DFT results

## heavily chlorine-doped InAs (F-43m, 1.1×10²¹ dopant atoms/cm³ on 6.25% of the arsenic sites), periodic array of neutral dopants, at the undoped r2SCAN+rVV10 lattice, second-lowest competing form, site symmetry -43m
r2SCAN meta-GGA results
remark: not checked against measurements
energy relative to the preferred form with site symmetry mm2: 0.62 eV
mean nearest-neighbor distance of Cl: 2.802 Å
displacement of Cl from the lattice site: 0.00 Å

## 2H-WSe2 (P63/mmc) with 12.5% of the W atoms replaced by Re (2.0×10²¹ cm⁻³), bulk layered crystal, periodic array of neutral dopants, at the undoped r2SCAN+rVV10 lattice, a competing form, site symmetry -6m2
r2SCAN+rVV10 results
remark: not checked against measurements
energy relative to the preferred form with site symmetry mm2: 0.10 eV
mean nearest-neighbor distance of Re: 2.515 Å
displacement of Re from the lattice site: 0.00 Å

## Cd-doped Si3Ge (P-4m2, 2.08% of Si sites substituted, 7.5×10²⁰ cm⁻³), ordered alloy, periodic array of neutral dopants, site beside 2 Si and 2 Ge, at the undoped r2SCAN lattice, a competing form, moved to the site beside 4 Si, site symmetry -42m
r2SCAN meta-GGA results
remark: not checked against measurements
energy relative to the preferred form with site symmetry mm2: 0.24 eV
mean nearest-neighbor distance of Cd: 2.511 Å
displacement of Cd from the lattice site: 0.00 Å
magnetic moment per dopant: 0.51 μB